DFT results

## As<sub>4</sub>O<sub>7</sub> (P-1, #2)
LDA results
enthalpy of formation: -1.2 eV per atom

## Zn<sub>5</sub>MgS<sub>4</sub>Te<sub>2</sub> (Cm, #8)
r²SCAN results
enthalpy of formation: -0.9 eV per atom

## In<sub>5</sub>PN<sub>2</sub>Sb<sub>2</sub> (C2/m, #12)
HSE06 results
enthalpy of formation: 0.3 eV per atom

## PbCa<sub>2</sub>Sb<sub>2</sub> (Immm, #71)
HSE06 results
enthalpy of formation: -0.7 eV per atom